DFT results

Formula	Symmetry	System	Method	Remark	Formation energy [eV]
CeNi2Si2	I4/mmm, tetragonal	neutral Si vacancy (V_Si), 25-atom cell, chemical potentials of the pure elements	HSE06	doubtful: it includes the strain energy of another functional's geometry	3.3
NbWTe4	P-3m1, trigonal	neutral Nb vacancy (V_Nb), 48-atom cell, chemical potentials of the pure elements	r2SCAN+rVV10	-	2.7
Se2S	P1	neutral Se vacancy (site 2 of 4), 36-atom cell, S-rich	r2SCAN+D3(BJ)	-	0.6
Mg2Ga3AlO8	C2/m, monoclinic	neutral O vacancy (V_O) (next to 1 Al, 2 Ga and 1 Mg), 28-atom cell, chemical potentials of the pure elements	HSE06	doubtful: it includes the strain energy of another functional's geometry	5.4
Ti3Ge	Pm-3n, cubic	neutral Ge vacancy (V_Ge), 32-atom host supercell, Ge-rich regime	r2SCAN	-	4.5
HfZrO4	I4_1md, tetragonal	neutral O vacancy (V_O) (site 1 of 5), 24-atom cell, chemical potentials of the pure elements	SevenNet-0+D3(BJ) (machine-learned potential)	-	6.3
In5GaP3As3	Pmm2, orthorhombic	neutral Ga self-interstitial (Ga_i), 24-atom cell, chemical potentials of the pure elements	MACE-MPA-0 (machine-learned potential)	-	1.9
Cd3Zn2S3Te2	I-4m2, tetragonal	neutral Cd vacancy (V_Cd) (next to 4 S), 30-atom cell, chemical potentials of the pure elements	PBEsol	-	3.2
ZrSi2C3	Pmm2	neutral H interstitial, 24-atom cell, from the pure elements	PBEsol	-	0.3
Ti2SiMoC4	P3m1	neutral Mo vacancy (site 1 of 2), 48-atom cell, from the pure elements	HSE06	doubtful: it includes the strain energy of another functional's geometry	2.2
CrGa3	P4_2/mnm, tetragonal	neutral Ga vacancy (V_Ga) (2-fold site), 32-atom host supercell, Ga-rich regime	PBEsol	doubtful	2.3
Sn3GeO5	P21	neutral O vacancy (site 2 of 5), 36-atom cell, from the pure elements	PBEsol	-	3.2
Li2CrF6	P42/mnm	neutral F vacancy (site 1 of 2), 36-atom cell, from the pure elements	PBEsol	-	3.0
MoCo2Al	P4/mmm, tetragonal	neutral Al vacancy (V_Al), 32-atom cell, chemical potentials of the pure elements	PET-OMat-S (machine-learned potential)	-	3.0
Ge2Bi2Te5	P1, triclinic	neutral Te vacancy (V_Te) (site 6 of 10), 36-atom cell, chemical potentials of the pure elements	optB88-vdW	doubtful: it includes the strain energy of another functional's geometry	1.2
LiCa2RuO6	P2_1/c, monoclinic	neutral Li vacancy (V_Li), 40-atom cell, chemical potentials of the pure elements	r2SCAN+rVV10	-	4.9
In3Ga5P7As	Pmm2	neutral In vacancy (site 1 of 3), 32-atom cell, from the pure elements	OFR2	doubtful: it includes the strain energy of another functional's geometry	4.2
ScZnGaAl	Pmmm, orthorhombic	neutral Sc vacancy (V_Sc), 32-atom cell, chemical potentials of the pure elements	MACE-MPA-0 (machine-learned potential)	-	2.6
Ba5Ca	P4/mmm	neutral Ca interstitial, 24-atom cell, Ca-rich	HSE06	doubtful: it includes the strain energy of another functional's geometry	1.6
Si	P2_1/m, monoclinic	neutral vacancy (V_Si) (site 1 of 9), 36-atom cell, chemical potentials of the pure elements	r2SCAN+rVV10	doubtful: the cell, or its vacuum, may be too small for this result	2.3
Zn2SeTe	Pmm2, orthorhombic	neutral Te-on-Zn antisite (Te_Zn) (next to 4 Te), 24-atom cell, chemical potentials of the pure elements	HSE06	doubtful: it includes the strain energy of another functional's geometry	3.7
In4Ga4As7Sb	Pm, monoclinic	neutral In vacancy (V_In) (site 4 of 4), 32-atom cell, chemical potentials of the pure elements	r2SCAN	doubtful	3.4
Cd3Hg2Se2Te3	Cm, monoclinic	neutral Se vacancy (V_Se) (next to 1 Cd and 3 Hg), 30-atom cell, chemical potentials of the pure elements	vdW-DF2	doubtful: it includes the strain energy of another functional's geometry	1.0
Ta2NbW3C6	Cm, monoclinic	neutral W vacancy (V_W) (site 2 of 3), 24-atom cell, chemical potentials of the pure elements	GAM	doubtful: it includes the strain energy of another functional's geometry	4.3
Rh3Cu5	R-3m, rhombohedral	neutral Rh-on-Cu antisite (Rh_Cu) (site 3 of 3), 32-atom host supercell, Cu-rich regime	PBEsol	-	0.2
PtPdCu6	P4/mmm, tetragonal	neutral Cu vacancy (V_Cu) (next to 8 Cu, 2 Pd and 2 Pt), 32-atom cell, chemical potentials of the pure elements	r2SCAN	-	1.3
MgCd2Zn3Te6	Pmm2, orthorhombic	neutral Cd-on-Te antisite (Cd_Te) (site 3 of 6), 24-atom cell, chemical potentials of the pure elements	WC	doubtful: it includes the strain energy of another functional's geometry	3.5
Sr2InRh3Sn4	P-4m2	neutral In-on-Sn antisite (site 2 of 3), 30-atom cell, from the pure elements	r2SCAN	-	0.2
CdHgS2	I-42d, tetragonal	neutral Cu interstitial (Cu_i), 32-atom cell, chemical potentials of the pure elements	vdW-DF2	doubtful: it includes the strain energy of another functional's geometry	1.6
Al7P2As3Sb2	R3m	neutral P vacancy (site 2 of 2), 56-atom cell, from the pure elements	HSE06	doubtful: it includes the strain energy of another functional's geometry	4.1
Ti2ZrMoC4	R3m, rhombohedral	neutral Mo-on-Zr antisite (Mo_Zr), 32-atom cell, chemical potentials of the pure elements	MACE-MPA-0 (machine-learned potential)	-	1.6
Ga2Al2AsSb3	Cm	neutral As-on-Sb antisite (site 5 of 6), 48-atom cell, from the pure elements	r2SCAN	-	-0.4